[r²SCAN+rVV10] short-circuited TiC(111)/Pca2_1-Hf₀.₅Zr₀.₅O₂(001)/TiC(111) heterostructure with each electrode terminated by its Ti plane, 8 cation planes thick, ordered alloy, rock-salt TiC strained to fit the film, abrupt single-domain model, polarization counted from cubic fluorite, polarized from bottom to top, with one O moved from the film's outermost layer into the electrode at the top interface, one per 79 Å², neutral cell (remark: not checked against measurements; an electrode reconstructed; the defect may be spread over several sites; the film became distorted at an interface): ΔNe (Bader, defect to bottom electrode's own atoms) = 0.08, defect-to-top-electrode electron transfer (Bader, electrode atoms only) = -0.34, q_Bader of the moved O = -1.42 e, depth of the relocated O measured from the electrode's first metal plane into the electrode = 1.11 Å
[r²SCAN+rVV10] short-circuited Ir(110)/Pca2_1-ZrO₂(001)/Ir(110) heterostructure, 8 cation planes thick, fcc Ir strained to fit the film, abrupt single-domain model, polarization counted from cubic fluorite, polarized from bottom to top, with one O moved from the film's outermost layer into the electrode at the top interface, one per 80 Å², neutral cell (remark: not checked against measurements; an electrode reconstructed; the defect may be spread over several sites): ΔNe (Bader, defect to bottom electrode's own atoms) = -0.07, defect-to-top-electrode electron transfer (Bader, electrode atoms only) = 0.31, q_Bader of the moved O = -0.84 e, depth of the relocated O measured from the electrode's first metal plane into the electrode = 1.59 Å